DFT results

Q: What does r²SCAN+U give for NiRe2O8 (P-3m1) (remark: the magnetic order is undecided)?
A: The maximum local magnetic moment is 1.73 μB, the magnetisation μ_0M is 0.13 T and the min(E_non-FM) − E_FM is 0.0 meV per magnetic atom.

Task: estimate the r²SCAN+rVV10 result for BaCd₄Al₁₂TeSe₈S₁₂ (Fmm2).
Answer: cell volume per atom 24.5 Å³/atom

Task: estimate the a learned potential, on slabs that it relaxed and DFT didn't result for Bi₁₂NbO₂₀ (I23).
Answer: average surface energy of the equilibrium crystal shape from slabs relaxed with a machine-learned potential rather than DFT 0.53 J/m2, fractional contribution of the dominant facet family to the Wulff surface area, using MLFF-relaxed rather than DFT-relaxed slabs 80 %, flatness of the Wulff polyhedron based on surface slabs relaxed only with a machine-learned force field 1, Wulff shape elongation (MLIP-relaxed slabs, no DFT relaxation) 1 and Wulff particle sphericity Ψ (surface slabs relaxed by a machine-learning force field, not DFT) 0.97

Task: estimate the r2SCAN result for a neutral vacant Ir site (Va_Ir) in FeIr₂ (Immm) (iridium chemical potential at its upper limit).
Answer: formation energy E_f 1.74 eV

Q: What does r²SCAN+rVV10 give for perovskite CsCdF₃?
A: The B_0 is 69 GPa.
In the lab, it shows a bulk modulus of 63.31 GPa (cubic perovskite, 298 K, adiabatic, from single-crystal elastic constants, ultrasonic pulse).

Task: estimate the r²SCAN+rVV10 result for BaCaSi₂N₄ (P2₁/c).
Answer: cell volume per atom 13.8 Å³/atom

Q: What does r2SCAN give for Co4Ge3Si (R3)?
A: The formation enthalpy is -0.11 eV atom⁻¹.

Q: What does r²SCAN+rVV10 give for CsNbSe₂ (P6̄m2)?
A: The cell volume per atom is 25.0 Å³/atom.